{"formula": "VSi2", "sg": "P6222", "case": "randomly placed Si vacancies, 3.2 per 100 lattice sites, or 5% of the Si sites, begun with parallel moments", "xc": "DFT-PBEsol", "d_min(V–V) [Å]": 2.97, "minimum V–Si nearest-neighbor distance [Å]": 2.42, "d_min(Si–Si) [Å]": 2.39}